Computed values

amorphous 3:1:1 indium-gallium-zinc oxide, O atom (bonded to 2 In and 2 Ga; 3.90 Å from the defect) at an O vacancy holding one H (charge +1; as H on metal; the missing O was bonded to 3 In; nearest metals In at 2.0 Å, In at 2.1 Å, In at 2.3 Å, Zn at 2.8 Å and Ga at 3.3 Å); r²SCAN (remark: not checked against measurements; a learned potential made the glass; includes a lasting rearrangement of the glass; without the cell's charged background, about 0.2 eV higher per unit of positive charge; with the core hole its sign may differ); initial-state O 1s binding-energy shift (relative to its element's mean in the defect-free film): 0.14 eV; initial-state O 1s binding-energy shift (relative to the same atom without the defect): -0.12 eV
amorphous indium zinc oxide with an atomic In:Zn ratio of 1:3, O atom (bonded to 3 In and 1 Zn; 3.28 Å from the defect) at an O vacancy holding two H (charge 0; as two H on metals; the missing O was bonded to 4 Zn; nearest metals Zn at 1.7 Å, Zn at 2.0 Å, Zn at 2.5 Å, Zn at 3.1 Å and Zn at 3.4 Å); r²SCAN (remark: not checked against measurements; a learned potential made the glass; includes a lasting rearrangement of the glass; with the core hole its sign may differ); initial-state O 1s binding-energy shift (relative to its element's mean in the defect-free film): 0.20 eV; initial-state O 1s binding-energy shift (relative to the same atom without the defect): 0.05 eV
amorphous 3:2:1 indium-gallium-zinc oxide, O atom (bonded to 2 In, 1 Ga and 1 Zn; 3.54 Å from the defect) at an O vacancy holding two H (charge +2; as one H on metal and a hydroxyl; the missing O was bonded to 2 In and 2 Ga; nearest metals Ga at 1.7 Å, In at 2.3 Å, In at 2.4 Å, Ga at 2.6 Å and In at 3.5 Å); r²SCAN (remark: not checked against measurements; a learned potential made the glass; without the cell's charged background, about 0.2 eV higher per unit of positive charge; with the core hole its sign may differ); initial-state O 1s binding-energy shift (relative to its element's mean in the defect-free film): 0.33 eV; initial-state O 1s binding-energy shift (relative to the same atom without the defect): 0.21 eV
amorphous indium zinc oxide with an atomic In:Zn ratio of 1:2, O atom (bonded to 1 In and 3 Zn; 2.68 Å from the defect) at an O vacancy holding two H (charge +2; as one H on metal and a hydroxyl; the missing O was bonded to 1 In and 3 Zn; nearest metals Zn at 1.9 Å, Zn at 2.0 Å, In at 2.2 Å, Zn at 2.2 Å and Zn at 2.8 Å); r²SCAN (remark: not checked against measurements; a learned potential made the glass; without the cell's charged background, about 0.2 eV higher per unit of positive charge; with the core hole its sign may differ); initial-state O 1s binding-energy shift (relative to its element's mean in the defect-free film): 0.71 eV; initial-state O 1s binding-energy shift (relative to the same atom without the defect): 0.43 eV
amorphous 1:3:6 indium-gallium-zinc oxide, O atom (bonded to 1 Ga and 2 Zn; 3.47 Å from the defect) at an O vacancy holding one H (charge -1; as H on metal; the missing O was bonded to 1 Ga and 3 Zn; nearest metals Zn at 1.7 Å, Ga at 1.8 Å, Zn at 2.1 Å, Zn at 2.1 Å and Ga at 3.4 Å); r²SCAN (remark: not checked against measurements; a learned potential made the glass; it may ionize in a larger cell; metals trap two of the electrons, and in HSE06 such forms are almost never as stable as charge +1; without the cell's charged background, about 0.2 eV higher per unit of positive charge; with the core hole its sign may differ); initial-state O 1s binding-energy shift (relative to its element's mean in the defect-free film): -0.15 eV; initial-state O 1s binding-energy shift (relative to the same atom without the defect): -0.35 eV
amorphous 10:1:1 indium-gallium-zinc oxide, O atom (bonded to 4 In; 3.33 Å from the defect) at an O vacancy holding one H (charge +1; as H on metal; the missing O was bonded to 3 In and 1 Ga; nearest metals Ga at 1.8 Å, In at 2.2 Å, In at 2.5 Å, In at 2.8 Å and In at 3.6 Å); r²SCAN (remark: not checked against measurements; a learned potential made the glass; the structure isn't a minimum in HSE06; without the cell's charged background, about 0.2 eV higher per unit of positive charge; with the core hole its sign may differ); initial-state O 1s binding-energy shift (relative to its element's mean in the defect-free film): 0.03 eV; initial-state O 1s binding-energy shift (relative to the same atom without the defect): 0.07 eV
amorphous Ga2O3, O atom (bonded to 3 Ga; 3.54 Å from the defect) at an O vacancy holding two H (charge +2; as one H on metal and a hydroxyl; the missing O was bonded to 3 Ga; nearest metals Ga at 1.9 Å, Ga at 2.3 Å, Ga at 2.5 Å, Ga at 2.7 Å and Ga at 2.9 Å); r²SCAN (remark: not checked against measurements; a learned potential made the glass; without the cell's charged background, about 0.2 eV higher per unit of positive charge; with the core hole its sign may differ); initial-state O 1s binding-energy shift (relative to its element's mean in the defect-free film): 0.76 eV; initial-state O 1s binding-energy shift (relative to the same atom without the defect): 0.99 eV
amorphous 4:1:1 indium-gallium-zinc oxide, O atom (bonded to 2 In and 1 Ga; 2.62 Å from the defect) at interstitial H (charge -1; as a hydroxyl; nearest metals In at 2.5 Å, In at 2.5 Å, Zn at 2.5 Å, In at 2.8 Å and In at 3.0 Å); r²SCAN (remark: not checked against measurements; a learned potential made the glass; metals trap two of the electrons, and in HSE06 such forms are almost never as stable as charge +1; includes a lasting rearrangement of the glass; without the cell's charged background, about 0.2 eV higher per unit of positive charge; with the core hole its sign may differ); initial-state O 1s binding-energy shift (relative to its element's mean in the defect-free film): 0.24 eV; initial-state O 1s binding-energy shift (relative to the same atom without the defect): 0.16 eV
amorphous Ga-Zn oxide (Ga:Zn = 2:1), O atom (bonded to 3 Ga; 3.81 Å from the defect) at an O vacancy holding two H (charge +2; as one H on metal and a hydroxyl; the missing O was bonded to 2 Ga and 1 Zn; nearest metals Ga at 1.7 Å, Zn at 2.0 Å, Ga at 2.5 Å, Zn at 2.9 Å and Ga at 3.1 Å); r²SCAN (remark: not checked against measurements; a learned potential made the glass; includes a lasting rearrangement of the glass; without the cell's charged background, about 0.2 eV higher per unit of positive charge; with the core hole its sign may differ); initial-state O 1s binding-energy shift (relative to its element's mean in the defect-free film): 0.87 eV; initial-state O 1s binding-energy shift (relative to the same atom without the defect): -0.02 eV
amorphous indium gallium oxide with an atomic In:Ga ratio of 2:1, O atom (neighbours Ga at 1.89 Å (which has 6 O), In at 2.23 Å (6 O), In at 2.26 Å (6 O), In at 2.28 Å (4 O); 3.51 Å from the defect) at an O vacancy (charge 0; the missing O was bonded to 2 In and 2 Ga; nearest metals In at 1.7 Å, Ga at 1.7 Å, In at 2.1 Å, Ga at 2.9 Å and Ga at 3.6 Å); r²SCAN (remark: not checked against measurements; a learned potential made the glass; includes a lasting rearrangement of the glass; with the core hole its sign may differ); initial-state O 1s binding-energy shift (relative to its element's mean in the defect-free film): -0.31 eV; initial-state O 1s binding-energy shift (relative to the same atom without the defect): -0.46 eV
amorphous 5:1:3 indium-gallium-zinc oxide, O atom (bonded to 1 In, 1 Ga and 2 Zn; 2.81 Å from the defect) at an O vacancy holding one H (charge -1; as H on metal; the missing O was bonded to 2 In, 1 Ga and 1 Zn; nearest metals Ga at 1.8 Å, In at 2.1 Å, In at 2.2 Å, Zn at 2.2 Å and In at 3.5 Å); r²SCAN (remark: not checked against measurements; a learned potential made the glass; it may ionize in a larger cell; metals trap two of the electrons, and in HSE06 such forms are almost never as stable as charge +1; without the cell's charged background, about 0.2 eV higher per unit of positive charge; with the core hole its sign may differ); initial-state O 1s binding-energy shift (relative to its element's mean in the defect-free film): 0.38 eV; initial-state O 1s binding-energy shift (relative to the same atom without the defect): -0.07 eV
amorphous gallium zinc oxide with an atomic Ga:Zn ratio of 1:1, O atom (bonded to 2 Ga and 1 Zn; 3.98 Å from the defect) at an O vacancy holding one H (charge -1; as H on metal; the missing O was bonded to 1 Ga and 3 Zn; nearest metals Zn at 1.7 Å, Ga at 1.7 Å, Zn at 1.8 Å, Zn at 2.1 Å and Zn at 3.7 Å); r²SCAN (remark: not checked against measurements; a learned potential made the glass; it may ionize in a larger cell; metals trap two of the electrons; without the cell's charged background, about 0.2 eV higher per unit of positive charge; with the core hole its sign may differ); initial-state O 1s binding-energy shift (relative to its element's mean in the defect-free film): -0.61 eV; initial-state O 1s binding-energy shift (relative to the same atom without the defect): -0.09 eV